Simulation summary

1. bare Cu(100), ordered monolayer of the sulfonic acid C12H26O3S (R-SO3H → RSO3* + ½ H2, R = dodecyl), 3.94 molecules per nm², 1 per cell: rev-vdW-DF2 (remark: this kind of calculation missed its lab check; such tilts were far too large) polar angle of the tail axis measured from the substrate normal 43 deg
2. gaseous CrI2⁺, sextet, rearranged, cation of: chromium diiodide: ωB97X-D3(BJ) minimum internuclear distance r_min(Cr–I) 2.549 angstrom, ∠I–Cr–I 72 deg
3. O_i in amorphous InGaZnO4, charge -1, with O bonded to Ga at 1.85 Å, Zn at 2.00 Å, In at 2.20 Å: r²SCAN (remark: a learned potential made the glass) net atomic charge of that O from Bader analysis -1.11 e
4. gas-phase reaction MoBr4 + SiH4 → MoHBr3 + SiH3Br: PBE0-D3(BJ) magnitude of the imaginary vibrational frequency at the first-order saddle point 186 cm-1, breaking Si-H bond length in the transition state 1.718 angstrom, breaking Mo-Br bond length in the transition state 2.614 angstrom, transition-state Mo-H bond length (bond being formed) 1.737 angstrom, transition-state Br-Si bond length (bond being formed) 2.634 angstrom